First-principles data

| Crystal | Space group | System | measured | Theory | Remark | Result |
|---|---|---|---|---|---|---|
| ordered CdAl$_{0.5}$In$_{1.5}$O$_{4}$ | R-3m | - | - | LDA | doubtful | hole conductivity effective mass (directional harmonic mean) 1.469 m0 |
| ordered WS$_{0.5}$Se$_{1.5}$ | Pmn2$_{1}$ | nanosheet, thickness of 2 layers | - | HSE06@PBE | - | calculated E$_{g}$ 1.76 eV |
| Ba$_{2}$SrTiMoO$_{8}$ | R3m | - | - | PBEsol | doubtful | hole conductivity effective mass (directional harmonic mean) 1.545 m0 |
| rock-salt PbTe | - | (001) facet, film 16.1 angstroms in thickness | PbTe (Fm-3m): ionisation energy 5 eV (photoemission threshold) | PBEsol | - | VBM depth below vacuum 4.58 eV |
| ordered In$_{0.75}$Ga$_{0.25}$Sb$_{0.25}$P$_{0.75}$ | Amm2 | - | - | HSE06 | doubtful: it includes the strain energy of another functional's geometry | energy of mixing ΔE$_{mix}$ (reference states: In$_{3}$GaSb$_{4}$ and In$_{3}$GaP$_{4}$, both in space group Amm2) 15.65 meV/atom |
| CoCu | P4/mmm | - | - | RPBE | - | average DOS within approximately ±0.4 eV of the Fermi level 1.044 states/eV per atom; near-E$_{F}$ spin polarization -68.96 %; largest on-site spin moment 1.773 μB |
| YNbSe$_{4}$ | P-6m2 | neutral Nb-on-Y antisite, simulation box of 24 atoms | - | PBE+D3(BJ) | doubtful | average DOS within approximately ±0.4 eV of the Fermi level 0.687 states/eV per atom |
| Si$_{3}$C | P3m1 | (11-20) facet, film 10.1 angstroms in thickness | - | Tersoff (force field) | - | E$_{surf}$ 0.79 J/m² |
| Co$_{2}$Cu | I4/mmm | - | - | RPBE | - | average DOS within approximately ±0.4 eV of the Fermi level 0.968 states/eV per atom; near-E$_{F}$ spin polarization -65.35 %; largest on-site spin moment 1.623 μB |
| MnP | Pnma | neutral Mn-on-P antisite, simulation box of 32 atoms | - | PBEsol | doubtful | average displacement of first-nearest-neighbor atoms away from the defect site 0.012 Å; maximum atomic displacement in the host lattice 0.129 Å |
| MoGeSi | Pnma | (100) facet, film 9.3 angstroms in thickness | - | PBE | - | average DOS within approximately ±0.2 eV of the Fermi level 0.524 states/eV per atom |
| ordered AlSe$_{0.5}$S$_{0.5}$ | P-6m2 | biaxially strained by -2.25% in the (0001) plane | - | PBEsol0 | - | calculated width of the largest electronic gap close to E$_{F}$ 2.716 eV; calculated energy separation between the highest filled and lowest empty states 2.716 eV |
| Y$_{4}$Sb$_{2}$S$_{3}$ | P-6m2 | Ge-on-Sb substitution (site 1 of 2), with 16.7% germanium | - | r2SCAN | doubtful | net magnetic moment of the simulation cell (spin only) 0.185 μB; largest on-site spin moment 0.038 μB |
| NiCoAl | F-43m | - | - | revPBE | - | magnetic moment per atom 0.44 μ_B/atom |
| rock-salt MgS | - | (001) facet, film 12.9 angstroms in thickness | - | PBEsol | - | calculated lowest direct band-gap energy E$_{dir}$ 3.107 eV |
| AuCuSn$_{8}$ | C222 | - | - | MACE-MPA-0 (machine-learned potential) | without LO-TO splitting | highest-frequency Γ mode without LO–TO splitting 130 1/cm |